Simulation summary

| Crystal | Symmetry | Method | Result |
|---|---|---|---|
| Rb4ICl3 | I4/mmm | HSE | calculated least direct gap 5.47 eV; calculated band gap with spin-orbit coupling 5.15 eV; calculated least direct gap with spin-orbit coupling 5.17 eV |
| MnMo$_3$Zr$_2$ | R$\bar{3}$m | r²SCAN | largest spin moment within a sphere 3.08 μB |
| LaLi$_2$SbSe$_4$ | Imma | r2SCAN+rVV10 | mean Bader basin volume (Li) 4.2 Å³; mean Bader basin volume (La) 21.4 Å³; mean Bader basin volume (Sb) 22.0 Å³; mean Bader basin volume (Se) 35.9 Å³ |
| Cu$_4$CaSr$_3$O$_8$ | Pmmm | r²SCAN | bulk over shear modulus 1.72; longitudinal sound speed 6.36 km/s; transverse sound speed 3.64 km/s; mean sound speed 4.04 km/s; Debye temperature 514 K; minimum lattice thermal conductivity 1.4 W/(m K) |
| RhCaSr$_2$Ba | P4/mmm | r²SCAN | width of hyperbolic range 0.00 eV; mean interband ε2 from 800 to 2500 nm 22 |
| Au$_2$B$_2$SeS$_3$ | C2 | r²SCAN | hydrostatic bulk modulus 91.3 GPa |
| In$_3$Rh$_2$Zr$_2$ | C2/m | r²SCAN | unscreened plasma energy of free electrons 3.28 eV; least unscreened plasma energy over polarisations 2.41 eV; lowest plasmon 13.91 eV; sunlight absorbed by an opaque piece 44 %; daylight through a 10 nm film 26 %; width of hyperbolic range 0.00 eV |
| MnLaBaS$_4$ | Cmcm | r²SCAN | magnetisation 0.28 T; spin polarisation at Fermi level 100 % |
| SnMg$_2$Cs$_3$Cl$_9$ | P$\bar{3}$m1 | r2SCAN+rVV10 | electron mass (in the ab plane) 0.40 m_e; electron mass (along c) 0.71 m_e |
| Ga$_2$CoCa | R$\bar{3}$m | r²SCAN | states at the Fermi level 0.36 per eV per atom |
| In$_3$IrLa | Pnma | r²SCAN | mean Bader charge (La) 1.44 e; mean Bader charge (Ir) -1.50 e; mean Bader charge (In) 0.02 e |
| Au$_4$CeSi$_2$ | Cmmm | r²SCAN | colour CIELAB (L*) 77; colour CIELAB (a*) 0.00; colour CIELAB (b*) 4; colour CIELAB (C*) 4 |